DFT results

Zn3S2Te (space group I-4m2, #119)
functional: PBEsol
atomic volume: 21.9 Å^3/atom

Sc2GaAl3P6 (space group P31m, #157)
functional: PET-OMat-S+D3(BJ) (machine-learned potential)
incompressibility: 78 GPa